DFT results

1. SnTaS₂ [P-6m2]: r²SCAN formation energy -0.94 eV/atom
2. KRhNpS₃ [Cmcm]: r²SCAN formation energy -1.39 eV/atom
3. C₁₄H₆Cl₂CuN₂O₈ [P-1]: r2SCAN+rVV10 formation energy -0.27 eV/atom
4. Gd₂W₂O₉ [Cmcm]: r²SCAN formation energy -2.92 eV/atom [observed: Gd2W2O9 (P21/c): formation enthalpy = -3795 kJ/mol (298 K)]